Calculated properties

| Formula | Space group | Case | Functional | Remark | Result |
|---|---|---|---|---|---|
| Hf(OMe)4 adsorbed on Co(0001), with a full layer of H in fcc hollows | - | coverage 1.19 per nm², intact | r2SCAN+rVV10 | not checked against measurements; counts from the monomer, though the vapour can be largely dimers | adsorbate binding energy E_b (more negative = stronger binding) -0.75 eV |
| low-density amorphous InGaZnO4 (4.75 g/cm³) | - | O atom (bonded to 2 In, 1 Ga and 1 Zn; 3.28 Å from the defect) at an O vacancy holding one H (charge -1; as H on metal; the missing O was bonded to 1 In and 3 Zn; nearest metals Zn at 1.7 Å, In at 2.0 Å, Zn at 2.3 Å, Zn at 3.1 Å and Zn at 3.2 Å) | LAK on r2SCAN geometries | such values missed their lab check; a learned potential made the glass; it may ionize in a larger cell; metals trap two of the electrons, and in HSE06 such forms are almost never as stable as charge +1 | nuclear quadrupole coupling constant C_Q of ¹⁷O -2.62 MHz |
| 16-formula-unit anatase TiO2 cell containing 2 Gd_Ti and 1 oxygen vacancy (V_O) | - | lowest arrangement found, stress-free, space group P1 | DFT (PBEsol) | not checked against measurements; the anatase cell is probably only metastable | lowest Γ-point optical phonon frequency (47-atom cell, no LO-TO splitting) 50 cm-1; highest zone-centre optical phonon frequency in the 47-atom cell without LO-TO splitting 868 cm-1 |
| Cl⁺ fragment ion production via e⁻ + SeCl3 → SeCl2 + Cl⁺ + 2e⁻ in the gas phase | - | - | PBE0-D3(BJ)//ωB97X-D3(BJ) | not checked against measurements | thermodynamic energy threshold E_thr at 0 K 14.26 eV |
| TaN | #187 | WC-type structure, in compression along [2-1-10], other stresses relaxed | DFT (r2SCAN) | past the first instability in r2SCAN | minimum phonon frequency over q-points commensurate with a small supercell at a compressive strain of 22% (excluding acoustic modes at Γ, imaginary given as negative) 2.86 THz; minimum phonon frequency over q-points commensurate with a small supercell at a compressive strain of 22.8% (excluding acoustic modes at Γ, imaginary given as negative) 2.13 THz |
| HCHO* dissociation to HCO* + H* on the NiSi(111) surface exposing both Ni and Si | - | - | harmonic transition-state theory on RPBE//rev-vdW-DF2 | - | lg(k_fwd/s⁻¹) at 200 °C 3.5; lg(k_fwd/s⁻¹) at 300 °C 5.1; lg(k_fwd/s⁻¹) at 400 °C 6.3; log10 k_b (s⁻¹ per site, unit coverages) at 300 °C 4.4; log₁₀ of the surface reaction probability per collision from the gas phase at 300 °C 0.0 |
| 4H-SiC | - | H–N complex (H_i–N_C), 4H polytype, charge +1, spin 1/2, on the quasi-cubic site of C, about Cs symmetry, nucleus: Si with 4 C at 1.88 to 1.91 Å and 1 H at 2.00 Å, 2.0 Å from the atom with the most spin | PBEsol on HSE06 geometries | this charge is never the stable one; the isotropic part lacks core polarization | isotropic part of the ²⁹Si hyperfine tensor -50.1 MHz; ²⁹Si anisotropic hyperfine parameter b (with A∥ = a + 2b) 0.05 MHz |
| amorphous In-Ga-Zn oxide (In:Ga:Zn = 2:1:1) | - | Ga atom (bonded to 4 O; 3.93 Å from the defect) at an O vacancy (charge +2; the missing O was bonded to 4 In; nearest metals In at 2.1 Å, In at 2.2 Å, In at 2.6 Å, In at 2.9 Å and In at 3.5 Å) | HSE06 on r2SCAN geometries | such values missed their lab check; a learned potential made the glass | ⁷¹Ga quadrupolar coupling constant C_Q -6.6 MHz |
| C | #227 | Mg on a lattice site (MgC), charge -2, no free-carrier scattering, 1e20 defects/cm³, 300 K, relaxation-time approximation | HSE06 (partly with r2SCAN force constants) + T-matrix and Boltzmann transport | the same calculation in r2SCAN missed its lab check on dopants that give free carriers; from a small supercell, whose images affect the defect strongly | phonon frequency at 50% thermal conductivity accumulation 5.1 THz; phonon mean-free-path threshold below which 50% of heat conduction occurs 2500 nm |
| amorphous hydrogenated silicon carbonitride (a-SiCN:H) containing 39 at.% hydrogen (Si36N22C28H54 model) | - | one CO molecule, at one cell's bottleneck, in a ring of 12 Si, 5 C and 7 N atoms, centred 1.38 Å from the nearest atom of the undisturbed glass, closest contact C to H 2.02 Å, at the transition state | r2SCAN+rVV10 | the glass is a bond-switching model; for the intact gas, which may also react with the glass | highest harmonic frequency of the guest (host atoms fixed) 2140 cm-1; rigid-host harmonic frequency ω of guest mode 2 (in descending order of frequency) 290 cm-1; ω_harm of the guest (3rd highest mode, fixed host) 230 cm-1; 4th highest guest harmonic frequency in the frozen-host approximation 200 cm-1; 5th highest guest harmonic frequency in the frozen-host approximation 180 cm-1 |
| removal of NH2 from gaseous InH(NH2) to leave InH | - | - | CCSD(T)//ωB97X-D3(BJ) | not checked against measurements | 0 K bond dissociation energy 1.61 eV |
| wurtzite GaN with Zn on 8.33% of the cation sites and O on 8.33% of the anion sites | - | stress-free, one quasi-random Ga44Zn4N44O4 cell | r2SCAN+rVV10 | not checked against measurements | lattice parameter a 3.182 angstrom; lattice constant c 5.180 angstrom |